Stillinger-Weber (force field) predicts that ordered ZnS0.5Se0.5 (P3m1) has an atomic volume of 21.3 Å^3/atom. DFT (PBE) gives Co1 Pd1 Si2 (P21) (-0.8% biaxial strain parallel to (001)) an atomic volume of 12.5 Å^3/atom.